At the PBEsol on rescaled r2SCAN geometries level, H trapped at a vacancy of W in WSi2 (space group I4/mmm) (H next to 1 Si) (remark: not checked against measurements) shows a binding energy of interstitial H to the vacancy (positive if they attract, without zero-point energy) of 0.63 eV and a binding energy of interstitial H to the vacancy (positive if they attract, with zero-point energy from r2SCAN) of 0.66 eV.